surface reaction Ir(CH₂CHCH₂)* + O* = Ir* + CH₂CH(CH₂)O* on the (100) facet of Ir; harmonic transition-state theory on RPBE//rev-vdW-DF2 (remark: the saddle is only one stage's, and another may be higher; DFT didn't follow the whole path; an earlier saddle may be higher); 200 °C forward rate constant per site at unit coverages, log10(k/s⁻¹): -2.7; 300 °C forward rate constant per site at unit coverages, log10(k/s⁻¹): 0.0; 400 °C forward rate constant per site at unit coverages, log10(k/s⁻¹): 1.8; log10 of the reverse rate constant in s⁻¹ at 300 °C, per site at unit coverages: 4.5
cyclo[CH₂CH₂CHCHCH]* → CpH* + H* on Rh(100); harmonic transition-state theory on rev-vdW-DF2 (remark: this method missed its lab check on barriers); decadic logarithm of the forward rate coefficient in s⁻¹ at 200 °C: 11.5; decadic logarithm of the forward rate coefficient in s⁻¹ at 300 °C: 11.6; decadic logarithm of the forward rate coefficient in s⁻¹ at 400 °C: 11.8; log10 of the reverse rate constant in s⁻¹ at 300 °C, per site at unit coverages: 6.1